Calculated properties

Crystal & Space group & Case & Theory & Remark & Result \\
\hline
tungsten disulphide (WS2) & R-3m, no. 166 & - & r2SCAN+D3(BJ) & - & density of states within about 0.4 eV of the Fermi level 0.393 states/eV per atom \\
Y3Se2 & R-3m & - & PBEsol & - & volume 25.5 Å³ per atom \\
La6AlBi & P4/mmm, no. 123 & neutral Va_Bi, 32-atom cell, from the pure elements & HSE06 & doubtful: it includes the strain energy of another functional's geometry & formation energy 3.92 eV \\
CrIr4 & I4/m & (001) surface, 7.5 Å film & r2SCAN & - & density of states within about 0.2 eV of the Fermi level 1.057 states/eV per atom; spin polarisation near the Fermi level 29.79 %; largest spin moment on one atom 3.478 μB \\
La3SnSb2 & Immm, no. 71 & - & r2SCAN+SOC & - & volume 35.4 Å³ per atom \\
ScTlGeBr6 & P312, no. 149 & (11-20) surface plane, 3.5 Å film & r2SCAN & - & ionization energy 6.79 eV \\
Sn2InSbTe5 & Cmc21, no. 36 & 2D sheet, 2 layers & rVV10 & - & electron affinity 3.85 eV \\
Pd2NiTe2 & Ibam, no. 72 & (010) surface plane, 5.6 Å film & r2SCAN+rVV10 & - & density of states within about 0.2 eV of the Fermi level 0.569 states/eV per atom \\